Crystal  Case  Method  Cell volume normalized per cation site [Å³]
antipolar Pbca polymorph of Hf<sub>0.5</sub>Zr<sub>0.5</sub>O<sub>2</sub> co-substituted with aluminum (6.25% of metal sites) and scandium (6.25% of metal sites) and compensated by oxygen vacancies (3.12% of oxygen sites)  stress-free, Hf<sub>14</sub>Zr<sub>14</sub>Al<sub>2</sub>Sc<sub>2</sub>O<sub>62</sub> SQS supercell, one configuration  r2SCAN+rVV10  32.83